Compound  Symmetry  System  Method  Remark  Result
zinc tetraphosphide  P2_1/c  on the lattice of CdP4  PBEsol  -  hole eff. mass (directional harmonic avg.) 0.236 m0
Ge2Zr3O10  R-3m  at 2 GPa  mBJ  -  hole eff. mass (directional harmonic avg.) 1.134 m0
VNb2TaO10  P-4  -  PBE  -  hole eff. mass (directional harmonic avg.) 1.832 m0
CdZn3S4  P3m1  -1.2% uniaxial strain along [1-100]  r2SCAN  -  hole eff. mass (directional harmonic avg.) 0.550 m0; strain energy per atom 0.749 meV/atom; uniaxial stress (+ tensile, − compressive) -0.947 GPa
SrBaZr2O6  Amm2  -  vdW-DF-cx  doubtful  hole eff. mass (directional harmonic avg.) 1.219 m0
SrPbTi2O6  P4/mmm  at 3 GPa  PBE  doubtful  hole eff. mass (directional harmonic avg.) 1.442 m0
GaAl3As4  Cm  +1.5% shear strain between [001] and [010]  PBE  -  hole eff. mass (directional harmonic avg.) 0.238 m0
Ga2YLaO6  R32  at 15 GPa  PBEsol  doubtful  hole eff. mass (directional harmonic avg.) 1.610 m0
barium tungstate  I4_1/a  at 6 GPa  r2SCAN+rVV10  doubtful  hole eff. mass (directional harmonic avg.) 2.623 m0
ordered Sn0.25Ge0.75Se  -  two-dimensional (2D) nanosheet, +0.8% biaxial strain in its plane  rSCAN  doubtful: it relaxed to a cell whose proportions differ from the given one's by over 8%  hole eff. mass (directional harmonic avg.) 0.337 m0; strain energy per atom 0.691 meV/atom; mean in-plane stress (σxx + σyy)/2 (negative in compression) 0.369 N/m
GeSi3O8  Cmmm  +1.6% biaxial strain in the (001) plane  TPSS  -  hole eff. mass (directional harmonic avg.) 1.318 m0; strain energy per atom 5.760 meV/atom; mean in-plane stress σ∥ (positive = tensile) 6.953 GPa
CdZnCl4  I-4  -1.5% biaxial strain in the (100) plane, other dimensions held  PBEsol  -  hole eff. mass (directional harmonic avg.) 1.111 m0